Simulation summary

Crystal & Case & Functional & Remark & Result \\
\hline
oxygen vacancy near the a-SiO2/β-Ga2O3(-201) interface & 1.2 Å into the β-Ga2O3 from interface 2, at a site bonded to 3 Ga + 1 Si & HISS & one site in one model; not converged with the cell's size; the same calculation in HSE06 missed its lab check & transition level above valence band of β-Ga2O3 (+2/0) 4.06 eV \\
an O vacancy with 2 N in place of 2 O beside it near the interface of amorphous Al2O3 on β-Ga2O3(-201) & 1.1 Å into the β-Ga2O3 from interface 1 & r2SCAN & one site in one model; involves a charge at which two N have bonded as N2 or its anion; the defect moves or rebonds away from this site; includes a wider rearrangement of the stack; the same calculation in HSE06 missed its lab check & transition level above valence band of β-Ga2O3 (+6/+4) 0.90 eV \\